Calculated properties

Calculations on an O atom (of a hydroxyl; neighbours Ga at 1.86 Å (which has 5 O), In at 2.14 Å (5 O); H at 0.982 Å; 0.98 Å from the defect) at interstitial H (charge -1; as a hydroxyl; nearest metals Ga at 2.3 Å, In at 2.8 Å, In at 2.9 Å, In at 3.2 Å and In at 3.3 Å) in a-InGaZnO4 with HSE06 ΔSCF on r²SCAN geometries (remark: a learned potential made the glass; it may ionize in a larger cell; metals trap two of the electrons, and in HSE06 such forms are almost never as stable as charge +1; without the cell's charged background, about 0.2 eV higher per unit of positive charge) yield an EB(O 1s) − ⟨EB(O 1s, defect-free film)⟩ of 1.32 eV. Calculations on an O atom (in a molecule with no bond to the surface; bonded to H and C; donating an H bond to O) of intact adsorbed acetic acid on OH-terminated amorphous SiO2 (4.1 OH nm⁻²) (surface concentration Γ = 0.69 nm⁻²) with r²SCAN ΔSCF on r²SCAN+rVV10 geometries (remark: not checked against measurements; one small patch, and a learned potential made the glass; the surface is metastable, as it has a lower form) yield an O 1s CLS vs. gaseous AcOH (O site bonded to H and C) of -0.45 eV, an initial-state part of the O 1s shift (relative to O bonded to H and C in gaseous AcOH) of 0.60 eV and a final-state (screening) part of the O 1s shift (relative to O bonded to H and C in gaseous AcOH) of -1.05 eV.